Calculated properties

Mg2ZrGeO6 (No. 146) by PBE (remark: doubtful) -> harmonic mean of the directional hole effective masses 1.780 m₀